{"compound": "ordered Ta1.5Nb0.5O5", "space_group": "#8", "method": "DFT-PBEsol", "mass density [g/cm^3]": 6.845, "nearest-neighbor distance averaged over all atoms [Å]": 1.930, "unit-cell parameter a [Å]": 7.685, "lattice parameter b [Å]": 7.721, "c-axis lattice parameter [Å]": 6.787, "β (conventional cell) [°]": 106.5}
{"compound": "SrBa3Si4N8", "space_group": "#8", "method": "DFT-PBEsol", "mass density [g/cm^3]": 5.074, "nearest-neighbor distance averaged over all atoms [Å]": 1.987, "unit-cell parameter a [Å]": 11.30, "lattice parameter b [Å]": 5.589, "c-axis lattice parameter [Å]": 7.506, "β (conventional cell) [°]": 90.84}